Computed values

NdOI in P4/nmm, #129, face: (0 0 1) / r2SCAN+rVV10 / area fraction of {001} facets in the Wulff shape 74 %
strontium aluminum oxide (Sr2Al2O5) in Ima2, #46, (010) facet / DFT (r2SCAN) / surface energy per unit area 1.4 J/m2